DFT results

Within r2SCAN+rVV10, Br5ClLa4 (C2/m, no. 12) is found to have a shear elastic modulus of 14.5 GPa, a modulus of elasticity in tension of 37.7 GPa, a transverse contraction ratio of 0.30, a ρ of 5.33 g/cm3, a K of 31.6 GPa and a Ranganathan–Ostoja-Starzewski anisotropy index of 3.6.
Within r2SCAN, La8RhZn2 (C2/m, no. 12) is found to have a ΔEf of -0.3 eV per atom.
C14H8N2O8 (P-1, no. 2) was studied in r2SCAN+rVV10, where its NN H–O separation equals 1.01 Å, its NN C–H separation equals 1.09 Å, its NN C–O separation equals 1.21 Å, its shortest C–C bond length equals 1.39 Å and its NN C–N separation equals 1.39 Å.
Within r2SCAN, MnCu3Au4 (Pmma) is found to have a Mn-projected spin moment magnitude from a calculation with spin-orbit coupling of 4.16 μ_B and a net μ_spin (SOC) of 4.45 μB per formula unit.